rev-vdW-DF2 run on SiH2CH3 adsorbed on the PF3-precovered Si-terminated CoSi2(111) surface (1.8 PF3/nm²), simulation cell of 1.12 nm² in the surface plane finished: shortest bond from adsorbate Si to surface Co = 2.26 Å, shortest bond from adsorbate Si to surface Si = 2.49 Å, shortest bond from adsorbate H to surface Si = 1.71 Å, C-H bond length within the adsorbate = 1.10 Å, C-Si bond length within the adsorbate = 1.88 Å, longest Si-H bond length within the adsorbate = 1.68 Å
PBEsol on rescaled r²SCAN geometries run on MoP in P-6m2, interstitial carbon, CH4/H2 atmosphere at 1 bar per gas, in the absence of compound formation (remark: not checked against measurements) finished: log10 of the solubility in C atoms per host atom (100 °C) = -58.6, log10 of the solubility in C atoms per host atom (400 °C) = -30.2, log10 of the solubility in C atoms per host atom (800 °C) = -16.8
one-shot HSE06 on r²SCAN+rVV10 orbitals and geometries run on a free-standing (112) film of 8 cation layers cut from tetragonal (P42/nmc) HfO2, indexed on a 3.6 × 3.6 × 5.2 Å cell, with 3 × (O replaced by 2 F) on each face per 36 Å² cell (remark: not checked against measurements; it may have no barrier to the lower form; only metastable; the k-mesh can miss a band edge) finished: ionisation energy (face with the higher vacuum level) = 10.73 eV, ionisation energy (face with the lower vacuum level) = 10.68 eV, electron affinity (face with the higher vacuum level) = 4.44 eV, electron affinity (face with the lower vacuum level) = 4.39 eV
HSE06 run on Al2O3/4H-SiC(0001) interface, Al atom (bonded to 3 O at 1.77 to 2.17 Å and 1 C at 1.91 Å; 2.1 Å from the defect's centre; 0.9 Å into the amorphous Al2O3 from the interface at the C face (000-1) of 4H-SiC) at an O vacancy (charge +2; 1.8 Å into the amorphous Al2O3 from the interface at the C face (000-1) of 4H-SiC) in a stack (remark: one small model of the interface; includes a wider rearrangement of the stack; atoms move off their sites) finished: intrinsic-atomic-orbital (IAO) charge of Al (ground state) = 1.24 e
LAK on r²SCAN geometries run on amorphous In-Ga-Zn oxide (In:Ga:Zn = 2:1:1), Zn atom (with a share of the trapped electrons; neighbours O at 1.96 and 1.98 Å; H at 2.00 Å; nearest metal Ga at 2.47 Å; 1.53 Å from the defect) at an O vacancy holding one H (charge -1; as H on metal; the missing O was bonded to 1 In, 1 Ga and 1 Zn; nearest metals Zn at 1.5 Å, Ga at 1.8 Å, In at 2.0 Å, Ga at 2.7 Å and Zn at 3.5 Å) (remark: such values missed their lab check; a learned potential made the glass; the structure isn't a minimum in HSE06; it may ionize in a larger cell; metals trap two of the electrons, and in HSE06 such forms are almost never as stable as charge +1) finished: quadrupole coupling C_Q of ⁶⁷Zn = 43.4 MHz, field-gradient asymmetry η = 0.38
PBE0-D3(BJ)/SMD//B3LYP-D4 run on aqueous cleavage of the Si-O bond of SiF-O at a corner of the prism Si6O9, on the edge between its two triangles, whose other corners bear H (a cluster model of SiO2) by HF, 3 additional explicit water molecules, 1 M etchant, associative mechanism (remark: this method missed its lab check) finished: Gibbs energy of the reactant complex relative to the separated reactants (25 °C) = 26.4 kJ/mol, Gibbs energy of the first transition state relative to the separated reactants (Si-F forms and H transfer, 25 °C) = 48.6 kJ/mol, Gibbs energy of the first intermediate relative to the separated reactants (adduct, 25 °C) = 30.0 kJ/mol, Gibbs energy of the second transition state relative to the separated reactants (Si-O forms, 25 °C) = 55.6 kJ/mol, Gibbs energy of the second intermediate relative to the separated reactants (adduct, 25 °C) = 56.0 kJ/mol, Gibbs energy of the third intermediate relative to the separated reactants (adduct, 25 °C) = 49.8 kJ/mol
CCSD(T)//ωB97X-D3(BJ) run on gaseous BMe2Ph, name: dimethyl(phenyl)borane (remark: not checked against measurements) finished: vertical ionization energy = 9.29 eV, adiabatic ionization energy = 8.90 eV
r²SCAN+rVV10 run on H-passivated InN(0001), except at the reaction site, reaction InCH3(g) + NH2* → NH(InH(CH3))* (insertion in a surface bond) at a surface In atom, H adatoms at 0.75 per surface atom, one of them on an adjacent In, 1.30 nm² cell (remark: not checked against measurements; a higher saddle may lie on the way; the path was followed in a higher electronic state; the surface rearranged as it relaxed) finished: activation barrier (from the adsorbed state) = 2.29 eV, transition-state energy (relative to the separated reactants) = -0.35 eV, reverse barrier = 0.72 eV
r2SCAN run on a-InGaO (In:Ga = 1:2), Ga atom (bonded to 4 O; 2.52 Å from the defect) at an O vacancy holding two H (charge +2; as one H on metal and a hydroxyl; the missing O was bonded to 2 Ga; nearest metals Ga at 1.8 Å, Ga at 2.0 Å, Ga at 2.7 Å, In at 3.3 Å and In at 3.5 Å) (remark: such values missed their lab check; a learned potential made the glass) finished: quadrupole coupling C_Q of ⁷¹Ga = -19.7 MHz, field-gradient asymmetry η = 0.61
r²SCAN+rVV10//rev-vdW-DF2 run on reaction Pt(CH2CHCH2)2(g) + 1/2 O2(g) → Pt(s) + 2 CH2CCH2(g) + H2O(g) (remark: this method missed its lab check, putting depositions too far uphill) finished: electronic reaction energy = -0.45 eV, reaction free energy with each gas at 1 bar (200 °C) = -1.83 eV, reaction free energy with each gas at 1 bar (300 °C) = -2.09 eV, reaction free energy with each gas at 1 bar (400 °C) = -2.35 eV
harmonic transition-state theory on rev-vdW-DF2 run on dissociation of adsorbed N2H4 into 2 adsorbed NH2 on Ir(111) at a Cp precoverage of 1.9 nm⁻², simulation cell of 1.61 nm² in the surface plane (remark: this method missed its lab check on clean surfaces' barriers; the layer has a lower arrangement that the search missed; any barrier to entering the layer is left out) finished: log10 of the reaction probability per collision from the gas (300 °C, if the layer doesn't block it) = 0.0
DD-RSH-CAM run on MgZnSe2 in P-4m2, Mo on Mg's site, an ordered alloy finished: distance from the Mo atom to its nearest neighbour, Se (charge +2) = 2.42 Å, displacement of the Mo atom from the lattice site (charge +2) = 0.01 Å, distance from the Mo atom to its nearest neighbour, Se (charge +1) = 2.51 Å, displacement of the Mo atom from the lattice site (charge +1) = 0.05 Å, distance from the Mo atom to its nearest neighbour, Se (charge 0) = 2.58 Å, displacement of the Mo atom from the lattice site (charge 0) = 0.02 Å